compound & system & method & remark & ΔE$_{diss}$(0 K) [eV] \\
\hline
loss of one Rh atom from Rh(PH$_3$) to give PH$_3$ in the gas phase & - & r2SCAN-D4//ωB97X-D3(BJ) & not checked against measurements; a ground state's spin is unsure; an atom's spin-orbit lowering may be too small & 1.90 \\
gas-phase GeCl$_2$Br$_2$ fragmenting into GeClBr$_2$ and atomic chlorine & - & CCSD(T)//ωB97X-D3(BJ) & not checked against measurements & 3.73 \\
gas-phase SeBr$_2$ fragmenting into SeBr and atomic bromine & - & r2SCAN-D4//ωB97X-D3(BJ) & not checked against measurements & 2.06 \\
SiF$_2$(OSiH$_3$)(g) dissociating to SiF$_2$(g) and SiH$_3$O(g) & - & CCSD(T)//ωB97X-D3(BJ) & not checked against measurements & 3.69 \\
gas-phase dissociation BH2(OSiMe3) → BH2 + OSiMe3 & - & r2SCAN-D4//ωB97X-D3(BJ) & not checked against measurements & 6.23 \\
gas-phase dissociation Si(OH)(OtBu)3 → Si(OH)(OtBu)2 + OtBu & - & ωB97M-V//ωB97X-D3(BJ) & not checked against measurements & 5.53 \\
gas-phase dissociation AlH(NMe2)2 → AlH(NMe2) + NMe2 & - & CCSD(T)//ωB97X-D3(BJ) & not checked against measurements & 3.97 \\
gas-phase dissociation SnMe2I2 → SnMe2I + I & - & ωB97M-V//ωB97X-D3(BJ) & not checked against measurements & 2.74 \\
gas-phase dissociation 1,3-C4F6 → CF2CFCCF2 + F & parent molecule: hexafluoro-1,3-butadiene & PBE0-D3(BJ)//ωB97X-D3(BJ) & not checked against measurements & 4.44 \\
gas-phase dissociation MoO2Cl2(OMe2) → MoOCl2(OMe2) + O & - & PBE0-D3(BJ)//ωB97X-D3(BJ) & not checked against measurements & 5.46 \\
gas-phase SiHClI$_2$ fragmenting into SiHI$_2$ and atomic chlorine & - & B2GP-PLYP-D3(BJ)//ωB97X-D3(BJ) & not checked against measurements & 4.39 \\
RuH$_2$(PF$_3$)$_4$(g) dissociating to RuH$_2$(PF$_3$)$_3$(g) and PF$_3$(g) & - & PBE0-D3(BJ)//ωB97X-D3(BJ) & not checked against measurements & 1.96 \\
the gas-phase dissociation RhCp(CO)(NCMe) → RhCp(NCMe) + CO & NCMe: acetonitrile & PBE0-D3(BJ)//ωB97X-D3(BJ) & not checked against measurements & 2.27 \\
gas-phase dissociation Al(NMe2)2 → Al(NMe2) + NMe2 & - & CCSD(T)//ωB97X-D3(BJ) & not checked against measurements & 2.01 \\
the gas-phase dissociation MgI(NH2) → Mg(NH2) + I & - & ωB97M-V//ωB97X-D3(BJ) & not checked against measurements & 3.53 \\
the gas-phase dissociation Bi(SH) → Bi + SH & - & r2SCAN-D4//ωB97X-D3(BJ) & not checked against measurements & 2.31 \\
the gas-phase dissociation SnHCl → SnCl + H & - & B2GP-PLYP-D3(BJ)//ωB97X-D3(BJ) & not checked against measurements & 2.42 \\
the gas-phase dissociation TeH(iPr) → Te(iPr) + H & - & PBE0-D3(BJ)//ωB97X-D3(BJ) & not checked against measurements; a structure keeps a stray imaginary mode & 2.65 \\
gas-phase dissociation InMe(OSiMe3) → InMe + OSiMe3 & - & PBE0-D3(BJ)//ωB97X-D3(BJ) & not checked against measurements & 2.60 \\
gas-phase PFCl$_2$ fragmenting into PCl$_2$ and atomic fluorine & - & PBE0-D3(BJ)//ωB97X-D3(BJ) & not checked against measurements & 4.82 \\
IrH(PF$_3$)(g) dissociating to IrH(g) and PF$_3$(g) & - & CCSD(T)//ωB97X-D3(BJ) & not checked against measurements; includes a large, rough spin-orbit shift & 2.44 \\
gas-phase dissociation GeHEt2 → GeEt2 + H & - & PBE0-D3(BJ)//ωB97X-D3(BJ) & not checked against measurements & 2.33 \\
the gas-phase dissociation TaCl3(NMe2) → TaCl2(NMe2) + Cl & - & B2GP-PLYP-D3(BJ)//ωB97X-D3(BJ) & not checked against measurements; a ground state's spin is unsure & 4.65 \\
the gas-phase dissociation SnH2(SiH3) → SnH2 + SiH3 & - & r2SCAN-D4//ωB97X-D3(BJ) & not checked against measurements & 1.78 \\